| Formula | Space group | Functional | E$_{f}$ [eV/atom] |
|---|---|---|---|
| Ge$_{3}$Se$_{4}$ | C2/m, no. 12 | r²SCAN+rVV10 | -0.16 |